Computed values

At the HSE06 hybrid DFT level, a C dopant on a Mg site (C(Mg)) in ordered Mg0.125Zn0.875Se [F-43m, no. 216] (an ordered alloy) shows a distance from the C atom to its nearest neighbour, Se (charge +2) of 2.04 Å, a displacement of the C atom from the lattice site (charge +2) of 0.01 Å, a distance from the C atom to its nearest neighbour, Se (charge +1) of 1.95 Å, a displacement of the C atom from the lattice site (charge +1) of 0.53 Å, a distance from the C atom to its nearest neighbour, Se (charge 0) of 2.21 Å and a displacement of the C atom from the lattice site (charge 0) of 0.02 Å.